SiO$_{2}$/4H-SiC stack with (0001) and (000-1) interfaces, added C atom (bonded to 1 H at 1.10 Å, 1 O at 1.24 Å and 1 Si at 1.87 Å; 1.4 Å into the amorphous SiO2 from the interface at the Si face (0001) of 4H-SiC) at interstitial C (charge +2; 1.4 Å into the amorphous SiO2 from the interface at the Si face (0001) of 4H-SiC) in a stack; HSE (remark: one small model of the interface; a bond of the stack has broken); net charge on C from ground-state IAO population analysis: 0.02 e